crystal	symmetry	system	theory	remark	result
tungsten carbide	P-6m2	O_i center, energetically preferred site, O with 3 W and 6 C neighbors, H2O as the O source, H2 released	r2SCAN+rVV10 on rescaled r2SCAN geometries	not checked against measurements	solution energy E_sol excluding zero-point energy 4.41 eV; zero-point-corrected dissolution energy (zero-point term from r²SCAN) 4.24 eV
TiAl3	I4/mmm	Co on Ti's site, rich limits set by the pure elements or spontaneous vacancies, ignoring other compounds	r²SCAN	not checked against measurements	heat of solution of bulk cobalt at the Ti-rich limit 1.53 eV; heat of solution of bulk cobalt at the Al-rich limit -0.21 eV
NiAl	Pm-3m	Sn on Ni's site	PBEsol on r2SCAN geometries	not checked against measurements	Sn impurity formation energy, referenced to bulk Sn and bulk Ni 3.49 eV
hybrid organosilica glass (SiCOH) with CH2 substituted for one in four bridging oxygens (simulation cell Si32C16O48H32)	-	one NO molecule, guest in the most stable position of one cell, its centre 2.59 Å from the nearest atom of the empty glass, nearest guest–host pair O–H at 2.57 Å	PBE0-D3(BJ) on r2SCAN+rVV10 geometries	not checked against measurements; the glass is a bond-switching model; the search can miss sites where the gas takes an electron or reacts; a lower site may be missing	E_sol (vs. free gas, < 0 if bound) -0.28 eV
titanium carbide	Fm-3m	Zn_C center, element-rich limits at μi = μi(pure element) or where a vacancy formation energy reaches zero, other compounds neglected	RPBE on r2SCAN geometries	not checked against measurements	heat of solution of bulk zinc at the Ti-rich limit 2.80 eV; heat of solution of bulk zinc at the C-rich limit 3.30 eV
copper dialuminide	I4/mcm	Ge_Al center, element-rich limits at μi = μi(pure element) or where a vacancy formation energy reaches zero, other compounds neglected	PBEsol on r2SCAN geometries	not checked against measurements	heat of solution of bulk germanium at the Cu-rich limit 0.01 eV; heat of solution of bulk germanium at the Al-rich limit 0.27 eV
platinum dialuminide	Fm-3m	N bound to the Pt vacancy, nitrogen absorbed from gaseous N2 at a site bordered by 4 Al, counting the cost of creating the vacancy by moving one Pt to its elemental phase	PBEsol on rescaled r2SCAN geometries	not checked against measurements	solution energy E_sol excluding zero-point energy 2.19 eV; zero-point-corrected dissolution energy (zero-point term from r²SCAN) 2.19 eV
ruthenium	P63/mmc	Ni_Ru center	optB86b-vdW on r2SCAN geometries	not checked against measurements	E_sol(Ni) vs. bulk Ni 0.40 eV
Ni2Si	Pnma	interstitial H, most stable site, H next to 5 Ni and 1 Si, H taken from H2 gas	r²SCAN	not checked against measurements	solution energy E_sol excluding zero-point energy 0.98 eV; ZPE-corrected solution energy 0.99 eV
AuAl2	Fm-3m	C trapped at a vacancy of Al, C next to 4 Al and 1 Au, host Au displaced off the lattice sites, including the vacancy's formation, C taken from CH4 with release of H2, removed Al referred to the pure element	RPBE on rescaled r2SCAN geometries	not checked against measurements	solution energy E_sol excluding zero-point energy 4.88 eV; zero-point-corrected dissolution energy (zero-point term from r²SCAN) 4.31 eV
TiSi2	Fddd	Ga on Ti's site	RPBE on r2SCAN geometries	not checked against measurements	Ga impurity formation energy, referenced to bulk Ga and bulk Ti 3.77 eV
organosilicate glass (SiCOH) with one methyl group to each Si (modelled as Si22C22O33H66)	-	one Ne atom, at one cell's lowest site, centred 2.37 Å from the nearest atom of the undisturbed glass, closest contact Ne to H 2.54 Å	rev-vdW-DF2 on r2SCAN+rVV10 geometries	not checked against measurements; the glass is a bond-switching model	E_sol (vs. free gas, < 0 if bound) -0.09 eV